DFT results

| Crystal | Space group | System | Functional | Calculated E_gap [eV] |
|---|---|---|---|---|
| ordered Mg2Ta0.5Nb0.5N3 | #5 | - | HSE06 | 2.5 |
| B3As2Sb | #119 | shear strain of +2.25% between the [001] and [110] directions | HSE03 | 1.3 |